| Formula | System | Method | Remark | Shift in the O K-edge absorption threshold with respect to the same atom without the defect [eV] | O K-edge XAS centroid shift vs. the same atom in the defect-free structure [eV] |
|---|---|---|---|---|---|
| a-GaZnO (Ga:Zn = 1:1) | O atom (of a hydroxyl; neighbours Ga at 1.89 Å (which has 4 O), Ga at 2.15 Å (5 O); H at 0.999 Å; 1.0 Å from the defect) at interstitial H (charge +1; as a hydroxyl; nearest metals Ga at 2.4 Å, Zn at 2.6 Å, Zn at 2.6 Å, Ga at 2.6 Å and Zn at 2.7 Å) | r2SCAN with a full core hole | such values missed their lab check; a learned potential made the glass | 1.48 | 1.04 |
| a-InGaZnO4 obtained at a quenching rate of 3 K ps⁻¹ | O atom (neighbours Zn at 1.88 Å (which has 4 O), Zn at 1.93 Å (4 O), Zn at 2.11 Å (4 O), In at 2.13 Å (3 O); 2.5 Å from the defect) at an O vacancy (charge 0; the missing O was bonded to 2 In and 2 Zn; nearest metals In at 1.9 Å, In at 1.9 Å, Zn at 2.2 Å, Zn at 2.3 Å and Ga at 3.4 Å) | r2SCAN with a full core hole | such values missed their lab check; a learned potential made the glass | -0.25 | -0.04 |